Calculated properties

Ge1 Si1 (space group P3̄m1), neutral point defect Si_Ge, 36-atom host supercell by r²SCAN -> calculated largest energy gap near the Fermi level 0.364 eV, calculated gap between the highest occupied and lowest unoccupied levels 0.364 eV [expt.: Si0.5Ge0.5 (alloy, amorphous): optical gap = 1.43 eV (film, hydrogenated a-Si,Ge:H, about 50 at.% Ge, magnetron sputtered, Tauc plot)]
Nb1 S4 Sb1, 2D slab by HSE06 -> WF 5.69 eV